Simulation summary

formula	symmetry	case	theory	remark	surface energy γ [J/m2]
(112)-oriented Hf3Se surface	Cmcm, no. 63	-	r2SCAN	-	1.62
(102)-oriented SrPbTi2O6 surface	Amm2, no. 38	-	r2SCAN+U	-	1.40
(001)-oriented Ba3Al2O5F2 surface	I4/mmm, no. 139	-	r2SCAN	-	0.26
(110)-oriented ScCdIn2 surface	P4/mmm, no. 123	-	r2SCAN+rVV10	-	1.27
(01-12)-oriented Cu2Cr3TiS8 surface	R-3m, no. 166	-	r2SCAN	-	0.70
(211)-oriented Ta2WOs surface	Fm-3m, no. 225	-	r2SCAN	-	3.49
Si(CN2)2	Pn-3m	(110) surface	r2SCAN	-	0.99
(100)-oriented Ti4Co4Ge7 surface	I4/mmm, no. 139	nonmagnetic calculation	r2SCAN	-	1.66
In4SbAs3	P-43m	(210) surface	r2SCAN+rVV10	-	0.79
(010)-oriented Sr2GaSbS5 surface	Pnma, no. 62	-	r2SCAN+rVV10	-	0.49
Cu2Al2Te3Se	C2	(11-1) surface	r2SCAN+rVV10	-	0.53
(010)-oriented TiSn9O20 surface	C2/m, no. 12	-	r2SCAN	-	1.26
(10-10)-oriented Sc3ZnGa2 surface	P-3m1, no. 164	-	r2SCAN	-	1.44
(112)-oriented NiRh3 surface	I4/mmm, no. 139	-	r2SCAN	-	2.13
Co2B	I4/mcm	(312) surface	r2SCAN	-	2.78
(10-12)-oriented zirconium thallium carbide surface	P6_3/mmc, no. 194	-	r2SCAN	-	1.87
(100)-oriented Sr2YCu2GaO7 surface	Ima2, no. 46	-	r2SCAN	-	1.15
(100)-oriented Cr2Th3N6 surface	I4/mmm, no. 139	-	r2SCAN	-	1.47
Fe3Pd8	C2/m	(31-2) surface	r2SCAN	-	1.59
(11-20)-oriented KScSiO4 surface	P31c, no. 159	-	r2SCAN	-	0.97
Bi14O20(SO4)	Cm, no. 8	(010) facet	r2SCAN+rVV10	-	0.80
(0001)-oriented SrBi2O6 surface	P-31m, no. 162	-	r2SCAN+rVV10	perhaps lowered by a distortion	1.61
(121)-oriented BaPd5Si2 surface	Immm, no. 71	-	r2SCAN	-	1.05
(10-13)-oriented Ba3SrSn2O6 surface	P-3m1, no. 164	-	r2SCAN	perhaps lowered by a distortion	0.70
(01-12)-oriented Ti3NbC2 surface	R-3m, no. 166	-	r2SCAN	-	2.03
P2Cl4	P21/c	(30-4) surface	r2SCAN+rVV10	-	0.12
(001)-oriented TbMn2Ge2 surface	I4/mmm, no. 139	-	r2SCAN	-	1.25
(213)-oriented CrAl3 surface	I4/mmm, no. 139	-	r2SCAN	-	1.60
La2MgGeO6	R-3	(11-20) surface	r2SCAN	-	1.23
Ba2OBr2	Ibam	(010) surface	r2SCAN	-	0.23
(001)-oriented Cu4ZrSe4 surface	I-42m, no. 121	-	r2SCAN	-	0.58
(131)-oriented Mn2Pd3 surface	Cmcm, no. 63	-	r2SCAN	-	1.66